| formula | system | functional | remark | magnitude of the difference between its faces' vacuum levels [eV] |
|---|---|---|---|---|
| a free-standing (100) film of 6 cation layers cut from antipolar orthorhombic (Pbca) Hf0.5Zr0.5O2 | indexed on a 10.0 × 5.2 × 5.1 Å cell, Hf and Zr in alternate planes, with 2 HCl taken up on each face per 27 Å² cell | LDA on r²SCAN+rVV10 geometries | not checked against measurements; sensitive to the arrangement of H | 0.00 |